First-principles data

| compound | case | functional | Q_Ga (Bader, single atom at r = 3.2 Å from the defect centre) [e] | Q_Ga (Bader, single atom at r = 3.5 Å from the defect centre) [e] | average net Bader charge of 2 gallium atoms at a distance of 3.6 Å from the defect centre [e] | Q_N (Bader, single atom at r = 3.9 Å from the defect centre) [e] |
|---|---|---|---|---|---|---|
| wurtzite GaN | Be–B defect pair (Be_i–B_Ga), charge state +2 | r²SCAN | 1.60 | 1.63 | 1.62 | -1.61 |